DFT results

* Na2ThF6 (Immm, No. 71): DFT (PBEsol) formation energy from the elements -3.5 eV/atom